DFT results

[Boltzmann equation in r2SCAN] La₃GaO₆ (lanthanum gallium oxide) in Cmc2₁: fraction of the phonon thermal conductivity carried by interband tunneling at 300 K (r2SCAN BTE) = 11.48 %, lattice thermal conductivity anisotropy ratio κ_max/κ_min at 300 K (BTE, r2SCAN) = 1.65, κ_lat along the lowest-conductivity axis (T = 300 K, BTE, r²SCAN) = 2.54 W/(m K), average relative linewidth ⟨Γ/ω⟩ at 300 K from the r2SCAN phonon Boltzmann equation = 2.58 %, isotropic average of the lattice thermal conductivity at 300 K at the r2SCAN level = 3.2 W/(m K)
[Boltzmann equation in r2SCAN+rVV10] AlSe in P63/mmc: fraction of the phonon thermal conductivity carried by interband tunneling at 300 K (r2SCAN BTE) = 0.14 %, lattice thermal conductivity anisotropy ratio κ_max/κ_min at 300 K (BTE, r2SCAN) = 17.15, κ_lat along the lowest-conductivity axis (T = 300 K, BTE, r²SCAN) = 2.00 W/(m K), average relative linewidth ⟨Γ/ω⟩ at 300 K from the r2SCAN phonon Boltzmann equation = 0.62 %, directionally averaged lattice thermal conductivity κ_L at 300 K from the r2SCAN phonon BTE = 23.54 W/(m K)
[Boltzmann equation in r2SCAN+rVV10] Mg₂ZnAs₂ (magnesium zinc arsenide) in P3m1: fraction of the phonon thermal conductivity carried by interband tunneling at 300 K (r2SCAN BTE) = 9.99 %, lattice thermal conductivity anisotropy ratio κ_max/κ_min at 300 K (BTE, r2SCAN) = 1.66, κ_lat along the lowest-conductivity axis (T = 300 K, BTE, r²SCAN) = 1.43 W/(m K), average relative linewidth ⟨Γ/ω⟩ at 300 K from the r2SCAN phonon Boltzmann equation = 3.56 %, average lattice thermal conductivity at 300 K (r2SCAN+rVV10) = 2.07 W/(m K)
[Boltzmann equation in r2SCAN] MgIn2N2 in R-3m: fraction of the phonon thermal conductivity carried by interband tunneling at 300 K (r2SCAN BTE) = 1.70 %, lattice thermal conductivity anisotropy ratio κ_max/κ_min at 300 K (BTE, r2SCAN) = 1.07, κ_lat along the lowest-conductivity axis (T = 300 K, BTE, r²SCAN) = 9.24 W/(m K), average relative linewidth ⟨Γ/ω⟩ at 300 K from the r2SCAN phonon Boltzmann equation = 2.78 %, directionally averaged lattice thermal conductivity κ_L at 300 K from the r2SCAN phonon BTE = 9.66 W/(m K)